First-principles data

Q: What does DFT (PBEsol) give for neutral interstitial palladium in TiPd5Si (No. 123) (28 atoms/cell)?
A: The near-Fermi-level density of states (DOS, window half-width ≈ 0.4 eV) is 0.344 states/eV per atom.

Task: estimate the vdW-DF2 result for germanium incorporated on the arsenic sublattice in CaCu2As2 (No. 164) (1 of 18 replaced).
Answer: near-Fermi-level density of states (DOS, window half-width ≈ 0.4 eV) 0.628 states/eV per atom

Q: What does DFT-LDA give for carbon incorporated on the nitrogen sublattice (next to 4 Ga) in Ga3AlN2P2 (No. 160) (C doping level: 12.5%)?
A: The near-Fermi-level density of states (DOS, window half-width ≈ 0.4 eV) is 0.106 states/eV per atom.

Task: estimate the DFT (r2SCAN) result for selenium incorporated on the nitrogen sublattice (next to 4 W) in TaWN2 (No. 156) (Se doping level: 6.25%) (remark: doubtful: the cells may differ in a second way, such as a distortion that only some of them made, so their differences needn't come from the stated change).
Answer: near-Fermi-level density of states (DOS, window half-width ≈ 0.4 eV) 0.373 states/eV per atom

Q: What does DFT-LDA give for gold incorporated on the nickel sublattice (site 3 of 4) in Ni5Sb2 (No. 2) (1 of 20 replaced) (remark: doubtful: the cells may differ in a second way, such as a distortion that only some of them made, so their differences needn't come from the stated change)?
A: The near-Fermi-level density of states (DOS, window half-width ≈ 0.4 eV) is 0.772 states/eV per atom.

Q: What does DFT-LDA give for TaRhNi4 (F-43m)?
A: The near-Fermi-level density of states (DOS, window half-width ≈ 0.4 eV) is 1.174 states/eV per atom.

Task: estimate the DFT (PBEsol) result for neutral antisite platinum on the magnesium sublattice (site 2 of 3) in Mg5Pt6Al (No. 71) (24 atoms/cell).
Answer: near-Fermi-level density of states (DOS, window half-width ≈ 0.4 eV) 0.256 states/eV per atom

Task: estimate the DFT-LDA result for neutral antisite indium on the zirconium sublattice (8-fold site) in Zr5In3 (No. 193) (32 atoms/cell).
Answer: near-Fermi-level density of states (DOS, window half-width ≈ 0.4 eV) 1.018 states/eV per atom

Q: What does HSEsol give for zinc incorporated on the aluminum sublattice in L12 TiAl3 (1 of 24 replaced)?
A: The near-Fermi-level density of states (DOS, window half-width ≈ 0.4 eV) is 0.416 states/eV per atom.

Task: estimate the r2SCAN+SOC result for La5IrGa2 (No. 55).
Answer: near-Fermi-level density of states (DOS, window half-width ≈ 0.4 eV) 0.973 states/eV per atom

Q: What does DFT (r2SCAN) give for substitutional beryllium in hcp Ru (1 of 36 replaced)?
A: The near-Fermi-level density of states (DOS, window half-width ≈ 0.4 eV) is 0.806 states/eV per atom.

Task: estimate the DFT (r2SCAN) result for CuGa5 (No. 140).
Answer: near-Fermi-level density of states (DOS, window half-width ≈ 0.4 eV) 0.294 states/eV per atom

Q: What does r2SCAN+SOC give for neutral helium in an interstitial position in Y2HfP3 (No. 164) (24 atoms/cell)?
A: The near-Fermi-level density of states (DOS, window half-width ≈ 0.4 eV) is 0.232 states/eV per atom.

Task: estimate the DFT (r2SCAN) result for titanium incorporated on the cobalt sublattice in D019 WCo3 (1 of 18 replaced).
Answer: near-Fermi-level density of states (DOS, window half-width ≈ 0.4 eV) 0.668 states/eV per atom, degree of spin polarisation around E_F 8.63 %, net spin magnetization integrated over the cell 8.697 μ_B and maximum atom-resolved spin moment 0.996 μ_B

Q: What does DFT (PBEsol) give for BaSr8MgLa2 (Imm2)?
A: The near-Fermi-level density of states (DOS, window half-width ≈ 0.4 eV) is 1.573 states/eV per atom and the formation energy referenced to the Amm2 phases of BaSr4La and Sr4MgLa is 6.880 meV/atom.

Task: estimate the DFT (r2SCAN) result for neutral interstitial cobalt in SrCo4O8 (No. 166) (26 atoms/cell).
Answer: near-Fermi-level density of states (DOS, window half-width ≈ 0.4 eV) 0.377 states/eV per atom, degree of spin polarisation around E_F -59.89 %, net spin magnetization integrated over the cell 5 μ_B and maximum atom-resolved spin moment 2.442 μ_B